amorphous SiO<sub>2</sub> surface with an OH density of 4.1 nm⁻², etch step (*O)SiF3 + HF(g) + NH3(g) → *OH + NH3(g) + SiF4(g) (HF breaking the last Si-O back bond, with NH3 as the proton's relay; once the site has reacted with 1 HF), Si site with initial d(Si–F) = 1.56, 1.57, 1.57 Å and d(Si–O) = 1.59 Å, 1.45 nm² supercell by HSE06-D3(BJ)//r²SCAN+rVV10 (remark: not checked against measurements; a better way to the gas may need less; one patch of a glass that a learned potential made; one site of one small amorphous model; the product is barely a minimum; the surface is metastable, as it has a lower form) => co-desorption energy of the two gaseous products 1.06 eV
monoclinic zirconia, Y-Cl pair (Y<sub>Zr</sub>–Cl<sub>O</sub>), charge -1, spin 1/2, on the O site with 3 Zr at a mean 2.09 Å, about C1 symmetry, nucleus: O with 4 Zr at 2.15 to 2.29 Å, 3.76 Å from the atom with the most spin by DD-PBE0 on HSE06 geometries => a<sub>iso</sub>(¹⁷O) -0.67 MHz, axial component of the ¹⁷O hyperfine tensor, (A∥ − A<sub>iso</sub>)/2 -2.40 MHz, ¹⁷O quadrupole coupling constant -0.46 MHz, N↑ − N↓ in the atom's Voronoi cell 0.023 electrons
SiH<sub>3</sub>SiHSiH<sub>3</sub> on Si-terminated TaSi<sub>2</sub>(10-12) with 7.9 preadsorbed CH<sub>3</sub> per nm², surface cell area 1.53 nm² by r²SCAN+rVV10//rev-vdW-DF2 (remark: the same calculation in rev-vdW-DF2 missed its lab check on clean surfaces; the surface itself rearranges; the layer rearranges into a higher form than its reference, and a lower one may exist; an adsorbed state may be short-lived; the layer has a lower arrangement that the search missed) => formation energy ΔE<sub>f</sub> with respect to gaseous SiH<sub>4</sub> and H<sub>2</sub> 0.02 eV
zinc blende AlN with Hf on 2.08% of the cation sites and C on 2.08% of the anion sites, stress-free, one quasi-random Al47HfCN47 cell by r2SCAN (remark: not checked against measurements) => lattice parameter a 4.387 Å
amorphous Ga<sub>2</sub>O<sub>3</sub>, Ga atom (bonded to 5 O; to 4 O without the defect; 2.49 Å from the defect) at interstitial H (charge +1; as a hydroxyl; nearest metals Ga at 2.3 Å, Ga at 2.3 Å, Ga at 2.5 Å, Ga at 2.5 Å and Ga at 3.1 Å) by LAK on r²SCAN geometries (remark: such values missed their lab check; a learned potential made the glass) => ⁷¹Ga quadrupolar coupling constant C_Q 6.8 MHz
wurtzite gallium nitride, vacancy-Fe pair (V<sub>Ga</sub>–Fe<sub>Ga</sub>), total spin moment of 6 μB in the -2 charge state and 5 μB in the -3 charge state, with a metastable structure in the -3 charge state by HISS (remark: the spin is unsure; this method missed its lab check) => (-2/-3) thermodynamic transition level above the valence band edge 2.64 eV, (-2/-3) thermodynamic transition level below the conduction band edge 1.42 eV
amorphous InGaZnO<sub>4</sub>, Zn atom (neighbours O at 1.96, 2.03, 2.05 and 2.25 Å; H at 1.77 Å; nearest metal In at 2.95 Å; 1.77 Å from the defect) at an O vacancy holding one H (charge -1; as H on metal; the missing O was bonded to 2 In, 1 Ga and 1 Zn; nearest metals In at 1.8 Å, Zn at 1.9 Å, Ga at 2.3 Å, In at 2.6 Å and Zn at 3.0 Å) by HSE06 ΔSCF on r²SCAN geometries (remark: not checked against measurements; a learned potential made the glass; it may ionize in a larger cell; metals trap two of the electrons, and in HSE06 such forms are almost never as stable as charge +1; without the cell's charged background, about 0.2 eV higher per unit of positive charge) => Zn 2p core-level shift (CLS) from the mean Zn binding energy in the pristine film -0.55 eV
zirconium nitride (ZrN) (Fm-3m), Be diffusion via vacancies, N-substitutional, in a pair with V_N, rich limits at Δμ<sub>i</sub> = 0 or zero vacancy formation energy, whichever is reached first, without other compounds by r2SCAN (remark: this method missed its lab check; diffusion in real samples may be far faster) => Zr-rich activation energy for diffusion via equilibrium vacancies 3.38 eV, N-rich activation energy for diffusion via equilibrium vacancies 5.60 eV
bixbyite indium oxide (Ia-3), Ga-C pair (Ga<sub>In</sub>–C<sub>O</sub>), charge +4, C1 symmetry, local vibrational mode: the 2nd highest of 3 found about its light atoms by r2SCAN (remark: the defect has a further local mode, which wasn't calculated) => mode kinetic energy fraction on the defect C 0.58, mode kinetic energy fraction on O at 1.27 Å from the defect C atom (higher value of 2 such neighbors) 0.27, kinetic energy distribution (KED) fraction for the more weakly contributing of 2 O atoms located 1.27 Å from the defect C 0.15, vibration angle of the defect's C atom from a ⟨100⟩ direction 15 degrees
monoclinic hafnium oxide, Se on the O site (Se<sub>O</sub>), charge +1, spin 1/2, on the O site with 3 Hf at a mean 2.08 Å, about C1 symmetry, nucleus: O with 3 Hf at 2.08 to 2.19 Å, 2.55 Å from the atom with the most spin by HSE06 (remark: this charge is never the stable one) => a<sub>iso</sub>(¹⁷O) -13.1 MHz, axial component of the ¹⁷O hyperfine tensor, (A∥ − A<sub>iso</sub>)/2 -7.95 MHz, ¹⁷O quadrupole coupling constant -1.40 MHz, EFG asymmetry parameter η 0.80, N↑ − N↓ in the atom's Voronoi cell 0.048 electrons, s-projected spin magnetization within the atom's PAW sphere 0.002 electrons
reaction Rh(MeCp)(chd)* + O* → Rh(MeCp)* + cyclo[CH(O)CHCH2CH2CHCH]* on Rh(100), chd: 1,3-cyclohexadiene by RPBE//rev-vdW-DF2 (remark: this method puts whole depositions too far uphill; an adsorbed state has a lower form, perhaps behind a barrier; a ligand is bound by another atom than usual; an adsorbate's ring lies on the surface, and has nearly left its metal) => Δ<sub>r</sub>E for separately adsorbed species -1.06 eV
polar Pca2₁ ZrO<sub>2</sub> containing Be on 3.12% of cation sites together with compensating O-site vacancies on 1.56% of O sites, biaxially strained (-2%) (001) film, single Zr<sub>31</sub>BeO<sub>63</sub> SQS, coherent polarization reversal by exchange of the polar and nonpolar spacer layers by r²SCAN+rVV10 => average anion displacement during polarization switching, measured against the cations 0.523 Å, effective anion charge averaged over the switching path -2.09 e
the transition state of the gas-phase protolysis Ti(CH3O)2F2 + CH3OH → Ti(CH3O)3F + HF, singlet path by ωB97X-D3(BJ) => unsigned imaginary frequency ν<sub>i</sub> 370 cm⁻¹, Hirshfeld group charge Q of the atoms originating from the first reactant -0.06 e
aqueous cleavage of the Si-H bond of Si(OSiH3)(SiH3)2-H (a cluster model of silicon's native oxide) by acid hydrolysis with H3O⁺, plus 3 explicit H2O, etchant conc. 1 M, proceeding associatively on a path other than the lowest found by LC-ωPBE-D3(BJ)/SMD//B3LYP-D4 (remark: this method missed its lab check; a structure keeps a stray imaginary mode; probably too high, as the hydronium must stay beside the bond) => Δ‡G at 25 °C (greatest increase from the reactants or any preceding local minimum) 132.6 kJ mol⁻¹
amorphous In-Ga-Zn-O (In:Ga:Zn = 1:1:4), In atom (bonded to 5 O at 2.04 to 2.30 Å), pristine, quenched model 5 by HSE06 on r²SCAN geometries (remark: such values missed their lab check, which had only other elements; a learned potential made the glass) => ¹¹⁵In quadrupolar coupling constant C_Q -85 MHz
amorphous In-Ga-Zn-O (In:Ga:Zn = 1:4:1), mean spectrum of 8 random O atoms, melt-quench model no. 4, without defects, 1 eV smearing, energy calibration from the experimental ZnO peak position by LAK with a full core hole on r²SCAN geometries (remark: not checked against measurements; a learned potential made the glass) => O K-edge absorption intensity at the top of peak 1 of 2 (as a cross section) 0.97 Mb, σ<sub>abs</sub> at O K-edge peak 2 of 2 0.77 Mb
luzonite Ga<sub>3</sub>AlAs<sub>4</sub> (P-43m), Sn on the Ga site (Sn<sub>Ga</sub>), ordered structure, atoms exchanged with the bulk elements by HSE06 (remark: not checked against measurements) => defect formation energy E^f for a mid-gap Fermi level 1.04 eV, thermodynamically stable charge state at E<sub>F</sub> = E<sub>VBM</sub> + E<sub>g</sub>/2 1 e, defect formation energy at the valence band maximum (q = +1) 0.21 eV
uncovered (111) face of copper, C atom (bonded to 3 H and C) of intact adsorbed (1,3-cyclohexadiene)(methylcyclopentadienyl)iridium, areal coverage of 0.67 per square nanometer by r²SCAN ΔSCF on r²SCAN+rVV10 geometries (remark: its lab check passed, but had no case like this; partly dissociated, with a bond stretched by over 18%) => C 1s core-level binding energy relative to E<sub>F</sub> (calibrated against one experimental peak) 284.78 eV
gas-phase oxidative addition of CH<sub>3</sub>OH to Ir(Me-amd)(CO)<sub>2</sub> to give IrH(Me-amd)(CH<sub>3</sub>O)(CO)<sub>2</sub>, Me-amd: N,N'-dimethylacetamidinate by ωB97X-D3(BJ) => Hirshfeld charge of Ir in the first reactant 0.06 e, length of the reacting O–H bond in the second reactant 0.96 Å, Mayer bond order of the second reactant's reacting oxygen–hydrogen bond 0.98, O Hirshfeld charge (reactant 2) -0.26 e
pseudomorphic Si on Si0.75Ge0.25(001), Si atom (bonded to 4 Si at 2.35 to 2.37 Å; 2.9 Å from the defect's centre; 7.6 Å into the Si0.75Ge0.25 from the interface) at interstitial H (charge -1; 7.7 Å into the Si0.75Ge0.25 from the interface) in a stack by HSE06 ΔSCF (remark: atoms' shifts narrowly missed their lab check; one small model of the interface; the frozen core made Si's shifts 12% too large in test molecules) => XPS binding-energy shift of Si 2p from the same atom's defect-free value -0.29 eV
InAlP<sub>2</sub> in the P-4m2 structure with 6.25% substitution of Al by Sn (6.8×10²⁰ cm⁻³), chemically ordered alloy, periodic neutral impurities, r2SCAN lattice of the undoped host, spin-orbit coupling neglected by r2SCAN (remark: not checked against measurements; its carriers are neither clearly free nor bound) => projection of the CBM state onto Sn 3.5 %, conduction-band-edge spin splitting ΔE<sub>c</sub> (minority − majority) 0.015 eV
amorphous In-Zn oxide (In:Zn = 5:1), In atom (bonded to 5 O; to 6 O without the defect; 2.55 Å from the defect) at an O vacancy holding one H (charge +1; as H on metal; the missing O was bonded to 2 In and 1 Zn; nearest metals Zn at 1.9 Å, In at 2.2 Å, In at 2.6 Å, Zn at 2.7 Å and In at 3.3 Å) by HSE06 on r²SCAN geometries (remark: such values missed their lab check, which had only other elements; a learned potential made the glass; includes a lasting rearrangement of the glass) => ¹¹⁵In quadrupolar coupling constant C_Q -249 MHz
boron nitride (BN) (F-43m), H-vacancy pair (H<sub>i</sub>–V<sub>N</sub>), charge +1, spin 1/2, about C3v symmetry, nucleus: N with 4 B at 1.49 to 1.58 Å, 2.98 Å from the atom with the most spin, mean of 3 alike by HSE06 => smallest-magnitude principal value of the ¹⁴N hyperfine tensor 1.08 MHz, intermediate-magnitude principal value of the ¹⁴N hyperfine tensor 1.22 MHz, ¹⁴N HFC tensor principal value of greatest magnitude 4.84 MHz, part of the ¹⁴N hyperfine constant a<sub>iso</sub> due to core-electron spin polarization -0.71 MHz
ZnO (space group P6_3mc) doped with 5.9×10²⁰ cm⁻³ of Mn replacing 1.39% of the Zn atoms, periodic dopants in charge state q = 0, undoped lattice parameters from r2SCAN, w/o SOC by TASK on r²SCAN geometries (remark: not checked against measurements; one dopant per cell can't show mixed charge states) => host-band free-carrier count per dopant 0.00